Relaxed structures from a DFT study of the reaction Rh(CH2CHCH2)(CO)2* → Rh(CH2CHCH)(CO)2* + H* on Rh(111) precovered with 7.9 O per nm²

They can include metastable forms and reference structures, such as a clean host or a free molecule. Learned potentials proposed many of the starting structures, and made any amorphous part.

A slab (O8Rh64), relaxed in rev-vdW-DF2 with the first 32 atoms held:
72
Lattice="10.7803 0 0 -5.3901 9.336 0 0 0 25" pbc="T T F"
Rh 0 1.556 6
Rh 2.695 1.556 6
Rh 5.39 1.556 6
Rh 8.085 1.556 6
Rh -1.347 3.89 6
Rh 1.347 3.89 6
Rh 4.043 3.89 6
Rh 6.738 3.89 6
Rh -2.695 6.224 6
Rh 0 6.224 6
Rh 2.695 6.224 6
Rh 5.39 6.224 6
Rh -4.043 8.558 6
Rh -1.348 8.558 6
Rh 1.348 8.558 6
Rh 4.043 8.558 6
Rh 1.347 0.778 8.2
Rh 4.043 0.778 8.2
Rh 6.738 0.778 8.2
Rh 9.433 0.778 8.2
Rh 0 3.112 8.2
Rh 2.695 3.112 8.2
Rh 5.39 3.112 8.2
Rh 8.085 3.112 8.2
Rh -1.347 5.446 8.2
Rh 1.347 5.446 8.2
Rh 4.043 5.446 8.2
Rh 6.738 5.446 8.2
Rh -2.695 7.78 8.2
Rh 0 7.78 8.2
Rh 2.695 7.78 8.2
Rh 5.39 7.78 8.2
Rh 8.088 0.008 10.343
Rh -0.002 0.01 10.358
Rh 2.696 0.013 10.361
Rh 5.388 0.014 10.353
Rh -1.335 2.348 10.389
Rh 1.35 2.348 10.379
Rh 4.031 2.341 10.393
Rh 6.737 2.353 10.362
Rh 0.007 4.667 10.366
Rh 2.694 4.657 10.397
Rh 5.383 4.662 10.361
Rh 8.086 4.66 10.378
Rh -4.037 7 10.367
Rh -1.341 7 10.372
Rh 1.35 6.988 10.372
Rh 4.045 6.991 10.374
Rh 8.088 1.52 12.52
Rh -4.053 8.543 12.529
Rh -1.299 8.594 12.511
Rh 1.344 8.607 12.508
Rh 3.987 8.575 12.512
Rh 5.415 1.491 12.57
Rh -2.704 6.312 12.592
Rh -0.002 6.302 12.629
Rh 2.683 6.303 12.628
Rh 5.399 6.303 12.618
Rh -0.058 1.488 12.672
Rh 2.697 1.478 12.692
Rh -1.396 3.871 12.652
Rh 6.779 3.859 12.666
Rh 4.068 3.877 12.828
Rh 1.317 3.889 12.898
O -1.38 5.526 13.817
O 6.757 5.514 13.828
O 1.307 0.607 13.875
O 5.52 2.917 13.881
O -0.171 3.011 13.916
O 2.73 2.986 13.943
O 1.338 5.647 13.901
O 4.058 5.619 13.869
